First-principles data

According to r2SCAN with a full core hole, an O atom (neighbours Ga at 1.83 Å (which has 4 O), Ga at 1.83 Å (4 O), In at 2.11 Å (6 O)) in amorphous In-Ga mixed oxide with a molar In-to-Ga ratio of 1:1 (defect-free, melt-quenched sample 1, broadened by 1 eV, energy scale aligned to the experimental peak of ZnO) (remark: such values missed their lab check; a learned potential made the glass) has an O K-edge onset energy (σ = 0.25 Mb) of 532.85 eV, a spectral centroid Ec of the oxygen K-edge absorption in the range 528 to 548 eV of 538.67 eV, an O K-edge XANES peak energy (peak 1 of 2) of 534.8 eV and a photon energy of O K-edge absorption peak 2 of 2 of 537.3 eV. According to LAK with a full core hole on r2SCAN geometries, an O atom (neighbours Ga at 1.85 Å (which has 4 O), In at 2.15 Å (6 O), In at 2.37 Å (4 O), In at 2.44 Å (4 O); 3.06 Å from the defect) at an O vacancy (charge 0; the missing O was bonded to 2 In and 1 Zn; nearest metals In at 1.7 Å, In at 2.0 Å, Zn at 2.6 Å, Ga at 3.4 Å and Ga at 3.7 Å) in amorphous InGaZnO4 (1 eV broadening, energy scale calibrated to ZnO's measured peak) (remark: such values missed their lab check; a learned potential made the glass) has an O K-edge onset energy (σ = 0.25 Mb) of 531.18 eV, a spectral centroid Ec of the oxygen K-edge absorption in the range 528 to 548 eV of 538.10 eV, an O K-edge XANES peak energy (peak 1 of 4) of 533.9 eV, a photon energy of O K-edge absorption peak 2 of 4 of 536.6 eV, an O K-edge photoabsorption peak location (no. 3 of 4) of 539.7 eV and an O K-edge XAS peak position (4th of 4 peaks) of 544.6 eV. According to LAK with a full core hole on r2SCAN geometries, an O atom (neighbours Zn at 1.92 Å (which has 4 O), In at 2.07 Å (6 O), In at 2.11 Å (6 O)) in amorphous In-Ga-Zn oxide (In:Ga:Zn = 10:1:1) (defect-free, quenched sample 3, 1 eV broadening, energy scale calibrated to ZnO's measured peak) (remark: such values missed their lab check; a learned potential made the glass) has an O K-edge onset energy (σ = 0.25 Mb) of 530.86 eV, a spectral centroid Ec of the oxygen K-edge absorption in the range 528 to 548 eV of 538.44 eV, an O K-edge XANES peak energy (peak 1 of 3) of 532.8 eV, a photon energy of O K-edge absorption peak 2 of 3 of 535.7 eV and an O K-edge photoabsorption peak location (no. 3 of 3) of 538.2 eV. At the r2SCAN with a full core hole level, an O atom (of a hydroxyl; neighbours Zn at 1.92 Å (which has 4 O), In at 2.18 Å (5 O); H at 0.990 Å; 0.99 Å from the defect) at interstitial H (charge +1; as a hydroxyl; nearest metals Zn at 2.4 Å, In at 2.5 Å, Ga at 2.5 Å, Ga at 2.5 Å and Zn at 2.6 Å) in amorphous multicomponent oxide with In, Ga and Zn cations in a mole ratio of 2:1:2 (broadened by 1 eV, energy scale aligned to the experimental peak of ZnO) (remark: such values missed their lab check; a learned potential made the glass) shows an O K-edge onset energy (σ = 0.25 Mb) of 533.72 eV, a spectral centroid Ec of the oxygen K-edge absorption in the range 528 to 548 eV of 539.18 eV and an O K-edge NEXAFS peak energy (sole peak) of 538.1 eV. At the r2SCAN with half a core hole level, an O atom (neighbours Ga at 1.84 Å (which has 3 O), In at 2.13 Å (6 O), In at 2.15 Å (6 O); 3.07 Å from the defect) at an O vacancy (charge 0; the missing O was bonded to 1 In, 1 Ga and 1 Zn; nearest metals Zn at 1.5 Å, Ga at 1.7 Å, In at 2.1 Å, Ga at 2.9 Å and Zn at 3.5 Å) in amorphous multicomponent oxide with In, Ga and Zn cations in a mole ratio of 2:1:1 (broadened by 1 eV, energy scale aligned to the experimental peak of ZnO) (remark: such values missed their lab check; a learned potential made the glass) shows an O K-edge onset energy (σ = 0.25 Mb) of 531.26 eV, a spectral centroid Ec of the oxygen K-edge absorption in the range 528 to 548 eV of 538.83 eV, an O K-edge XANES peak energy (peak 1 of 4) of 533.1 eV, a photon energy of O K-edge absorption peak 2 of 4 of 535.9 eV, an O K-edge photoabsorption peak location (no. 3 of 4) of 538.7 eV and an O K-edge XAS peak position (4th of 4 peaks) of 545.1 eV. According to r2SCAN with a full core hole, an O atom (neighbours Ga at 1.87 Å (which has 4 O), Zn at 1.94 Å (4 O), In at 2.12 Å (5 O)) in amorphous multicomponent oxide with In, Ga and Zn cations in a mole ratio of 1:3:6 (defect-free, melt-quenched sample 1, broadened by 1 eV, energy scale aligned to the experimental peak of ZnO) (remark: such values missed their lab check; a learned potential made the glass) has an O K-edge onset energy (σ = 0.25 Mb) of 531.52 eV, a spectral centroid Ec of the oxygen K-edge absorption in the range 528 to 548 eV of 538.75 eV, an O K-edge XANES peak energy (peak 1 of 4) of 533.7 eV, a photon energy of O K-edge absorption peak 2 of 4 of 538.9 eV, an O K-edge photoabsorption peak location (no. 3 of 4) of 542.1 eV and an O K-edge XAS peak position (4th of 4 peaks) of 544.1 eV. According to LAK with a full core hole on r2SCAN geometries, an O atom (neighbours Ga at 1.82 Å (which has 4 O), Zn at 1.94 Å (4 O), Zn at 1.98 Å (4 O); 2.89 Å from the defect) at an O vacancy (charge +2; the missing O was bonded to 3 Ga; nearest metals Ga at 2.3 Å, Ga at 2.6 Å, Ga at 2.8 Å, Ga at 2.8 Å and Zn at 2.9 Å) in amorphous multicomponent oxide with In, Ga and Zn cations in a mole ratio of 1:3:2 (broadened by 1 eV, energy scale aligned to the experimental peak of ZnO) (remark: such values missed their lab check; a learned potential made the glass) has an O K-edge onset energy (σ = 0.25 Mb) of 532.08 eV, a spectral centroid Ec of the oxygen K-edge absorption in the range 528 to 548 eV of 538.46 eV, an O K-edge XANES peak energy (peak 1 of 2) of 534.5 eV and a photon energy of O K-edge absorption peak 2 of 2 of 545.0 eV. At the r2SCAN with half a core hole level, an O atom (neighbours In at 2.12 Å (which has 4 O), In at 2.14 Å (5 O), In at 2.17 Å (6 O)) in amorphous In2O3 (defect-free, quenched sample 3, 1 eV broadening, energy scale calibrated to ZnO's measured peak) (remark: such values missed their lab check; a learned potential made the glass) shows an O K-edge onset energy (σ = 0.25 Mb) of 530.93 eV, a spectral centroid Ec of the oxygen K-edge absorption in the range 528 to 548 eV of 538.12 eV, an O K-edge XANES peak energy (peak 1 of 4) of 532.9 eV, a photon energy of O K-edge absorption peak 2 of 4 of 536.4 eV, an O K-edge photoabsorption peak location (no. 3 of 4) of 538.6 eV and an O K-edge XAS peak position (4th of 4 peaks) of 545.9 eV. At the r2SCAN with a full core hole level, an O atom (neighbours Ga at 1.83 Å (which has 4 O), In at 2.12 Å (5 O), In at 2.14 Å (6 O); 3.62 Å from the defect) at an O vacancy (charge 0; the missing O was bonded to 2 In and 1 Ga; nearest metals Ga at 1.6 Å, In at 2.0 Å, In at 2.6 Å, In at 2.9 Å and In at 3.7 Å) in amorphous In-Ga mixed oxide with a molar In-to-Ga ratio of 3:1 (broadened by 1 eV, energy scale aligned to the experimental peak of ZnO) (remark: such values missed their lab check; a learned potential made the glass) shows an O K-edge onset energy (σ = 0.25 Mb) of 531.93 eV, a spectral centroid Ec of the oxygen K-edge absorption in the range 528 to 548 eV of 538.32 eV, an O K-edge XANES peak energy (peak 1 of 2) of 534.0 eV and a photon energy of O K-edge absorption peak 2 of 2 of 536.6 eV. According to r2SCAN with a full core hole, an O atom (of a hydroxyl; neighbours In at 2.19 Å (which has 6 O), In at 2.21 Å (6 O), In at 2.44 Å (6 O); H at 0.966 Å; 0.97 Å from the defect) at interstitial H (charge +1; as a hydroxyl; nearest metals Zn at 2.3 Å, In at 2.6 Å, In at 2.7 Å, In at 2.7 Å and Zn at 3.0 Å) in amorphous multicomponent oxide with In, Ga and Zn cations in a mole ratio of 5:1:3 (broadened by 1 eV, energy scale aligned to the experimental peak of ZnO) (remark: such values missed their lab check; a learned potential made the glass) has an O K-edge onset energy (σ = 0.25 Mb) of 532.93 eV, a spectral centroid Ec of the oxygen K-edge absorption in the range 528 to 548 eV of 539.55 eV, an O K-edge XANES peak energy (peak 1 of 3) of 534.8 eV, a photon energy of O K-edge absorption peak 2 of 3 of 541.0 eV and an O K-edge photoabsorption peak location (no. 3 of 3) of 546.8 eV. According to LAK with a full core hole on r2SCAN geometries, an O atom (neighbours Zn at 1.91 Å (which has 4 O), In at 2.15 Å (5 O), In at 2.35 Å (6 O), In at 2.43 Å (6 O); 2.79 Å from the defect) at an O vacancy (charge +2; the missing O was bonded to 2 In and 2 Zn; nearest metals Zn at 1.9 Å, In at 2.2 Å, In at 2.3 Å, Zn at 2.6 Å and Ga at 3.2 Å) in amorphous multicomponent oxide with In, Ga and Zn cations in a mole ratio of 5:1:6 (broadened by 1 eV, energy scale aligned to the experimental peak of ZnO) (remark: such values missed their lab check; a learned potential made the glass) has an O K-edge onset energy (σ = 0.25 Mb) of 531.05 eV, a spectral centroid Ec of the oxygen K-edge absorption in the range 528 to 548 eV of 538.15 eV, an O K-edge XANES peak energy (peak 1 of 3) of 533.3 eV, a photon energy of O K-edge absorption peak 2 of 3 of 537.0 eV and an O K-edge photoabsorption peak location (no. 3 of 3) of 542.9 eV. According to r2SCAN with a full core hole, an O atom (neighbours Ga at 1.81 Å (which has 4 O), In at 2.01 Å (5 O), Zn at 2.07 Å (4 O)) in amorphous In-Ga-Zn oxide (In:Ga:Zn = 2:2:1) (defect-free, quenched sample 4, 1 eV broadening, energy scale calibrated to ZnO's measured peak) (remark: such values missed their lab check; a learned potential made the glass) has an O K-edge onset energy (σ = 0.25 Mb) of 531.32 eV, a spectral centroid Ec of the oxygen K-edge absorption in the range 528 to 548 eV of 538.53 eV, an O K-edge XANES peak energy (peak 1 of 2) of 535.3 eV and a photon energy of O K-edge absorption peak 2 of 2 of 537.7 eV. According to r2SCAN with half a core hole, an O atom (neighbours Zn at 1.93 Å (which has 4 O), Zn at 1.94 Å (4 O), Zn at 1.97 Å (4 O), Zn at 2.08 Å (5 O)) in amorphous multicomponent oxide with In, Ga and Zn cations in a mole ratio of 1:1:4 (defect-free, melt-quenched sample 1, broadened by 1 eV, energy scale aligned to the experimental peak of ZnO) (remark: such values missed their lab check; a learned potential made the glass) has an O K-edge onset energy (σ = 0.25 Mb) of 532.13 eV, a spectral centroid Ec of the oxygen K-edge absorption in the range 528 to 548 eV of 539.04 eV, an O K-edge XANES peak energy (peak 1 of 4) of 535.7 eV, a photon energy of O K-edge absorption peak 2 of 4 of 538.7 eV, an O K-edge photoabsorption peak location (no. 3 of 4) of 544.7 eV and an O K-edge XAS peak position (4th of 4 peaks) of 546.8 eV. At the LAK with a full core hole on r2SCAN geometries level, an O atom (of a hydroxyl; neighbours Zn at 2.05 Å (which has 4 O), Zn at 2.09 Å (4 O), Zn at 2.13 Å (5 O); H at 0.968 Å; 0.97 Å from the defect) at interstitial H (charge +1; as a hydroxyl; nearest metals Zn at 2.3 Å, Zn at 2.4 Å, Zn at 2.5 Å, Zn at 2.6 Å and Zn at 2.7 Å) in amorphous In-Zn mixed oxide with a molar In-to-Zn ratio of 1:3 (broadened by 1 eV, energy scale aligned to the experimental peak of ZnO) (remark: such values missed their lab check; a learned potential made the glass) shows an O K-edge onset energy (σ = 0.25 Mb) of 533.06 eV, a spectral centroid Ec of the oxygen K-edge absorption in the range 528 to 548 eV of 539.37 eV, an O K-edge XANES peak energy (peak 1 of 2) of 535.0 eV and a photon energy of O K-edge absorption peak 2 of 2 of 538.9 eV. At the LAK with a full core hole on r2SCAN geometries level, an O atom (neighbours Ga at 1.84 Å (which has 4 O), Ga at 1.89 Å (4 O), In at 2.17 Å (5 O); 2.66 Å from the defect) at an O vacancy (charge 0; the missing O was bonded to 3 Ga; nearest metals Ga at 1.6 Å, Ga at 1.6 Å, Ga at 2.4 Å, Ga at 3.2 Å and Zn at 3.4 Å) in amorphous multicomponent oxide with In, Ga and Zn cations in a mole ratio of 1:2:1 (broadened by 1 eV, energy scale aligned to the experimental peak of ZnO) (remark: such values missed their lab check; a learned potential made the glass) shows an O K-edge onset energy (σ = 0.25 Mb) of 532.12 eV, a spectral centroid Ec of the oxygen K-edge absorption in the range 528 to 548 eV of 538.55 eV, an O K-edge XANES peak energy (peak 1 of 5) of 533.3 eV, a photon energy of O K-edge absorption peak 2 of 5 of 535.7 eV, an O K-edge photoabsorption peak location (no. 3 of 5) of 537.2 eV and an O K-edge XAS peak position (4th of 5 peaks) of 540.4 eV. At the r2SCAN with half a core hole level, an O atom (of a hydroxyl; neighbours Ga at 2.00 Å (which has 6 O), In at 2.18 Å (6 O), In at 2.51 Å (6 O); H at 0.993 Å; 0.99 Å from the defect) at interstitial H (charge +1; as a hydroxyl; nearest metals Ga at 2.4 Å, In at 2.6 Å, In at 2.6 Å, In at 2.9 Å and Ga at 3.2 Å) in amorphous multicomponent oxide with In, Ga and Zn cations in a mole ratio of 4:1:1 (broadened by 1 eV, energy scale aligned to the experimental peak of ZnO) (remark: such values missed their lab check; a learned potential made the glass) shows an O K-edge onset energy (σ = 0.25 Mb) of 533.56 eV, a spectral centroid Ec of the oxygen K-edge absorption in the range 528 to 548 eV of 540.23 eV, an O K-edge XANES peak energy (peak 1 of 2) of 536.0 eV and a photon energy of O K-edge absorption peak 2 of 2 of 540.6 eV. According to r2SCAN with half a core hole, an O atom (neighbours Ga at 1.85 Å (which has 4 O), Ga at 1.89 Å (5 O), Ga at 2.04 Å (5 O); 2.37 Å from the defect) at an O vacancy (charge +2; the missing O was bonded to 3 Ga; nearest metals Ga at 2.1 Å, Ga at 2.1 Å, Ga at 2.3 Å, Ga at 2.7 Å and Ga at 3.1 Å) in amorphous Ga2O3 (a-Ga2O3) (broadened by 1 eV, energy scale aligned to the experimental peak of ZnO) (remark: such values missed their lab check; a learned potential made the glass) has an O K-edge onset energy (σ = 0.25 Mb) of 532.80 eV, a spectral centroid Ec of the oxygen K-edge absorption in the range 528 to 548 eV of 539.16 eV, an O K-edge XANES peak energy (peak 1 of 2) of 534.8 eV and a photon energy of O K-edge absorption peak 2 of 2 of 540.4 eV. According to r2SCAN with a full core hole, an O atom (neighbours Ga at 1.87 Å (which has 4 O), Ga at 1.97 Å (5 O), Zn at 2.00 Å (4 O), In at 2.63 Å (6 O)) in amorphous multicomponent oxide with In, Ga and Zn cations in a mole ratio of 3:1:2 (defect-free, melt-quenched sample 4, broadened by 1 eV, energy scale aligned to the experimental peak of ZnO) (remark: such values missed their lab check; a learned potential made the glass) has an O K-edge onset energy (σ = 0.25 Mb) of 532.51 eV, a spectral centroid Ec of the oxygen K-edge absorption in the range 528 to 548 eV of 538.79 eV, an O K-edge XANES peak energy (peak 1 of 2) of 534.7 eV and a photon energy of O K-edge absorption peak 2 of 2 of 538.3 eV. According to r2SCAN with half a core hole, an O atom (neighbours Ga at 1.89 Å (which has 4 O), Zn at 1.99 Å (4 O), In at 2.07 Å (5 O), Zn at 2.29 Å (5 O)) in amorphous In-Ga-Zn oxide (In:Ga:Zn = 1:1:2) (defect-free, quenched sample 1, 1 eV broadening, energy scale calibrated to ZnO's measured peak) (remark: such values missed their lab check; a learned potential made the glass) has an O K-edge onset energy (σ = 0.25 Mb) of 531.68 eV, a spectral centroid Ec of the oxygen K-edge absorption in the range 528 to 548 eV of 538.88 eV, an O K-edge XANES peak energy (peak 1 of 4) of 533.4 eV, a photon energy of O K-edge absorption peak 2 of 4 of 537.2 eV, an O K-edge photoabsorption peak location (no. 3 of 4) of 538.6 eV and an O K-edge XAS peak position (4th of 4 peaks) of 541.4 eV.